DFT results

With r²SCAN, we obtain for monoclinic Ti5TaC3 [C2/m, no. 12] a bulk modulus of 207 GPa.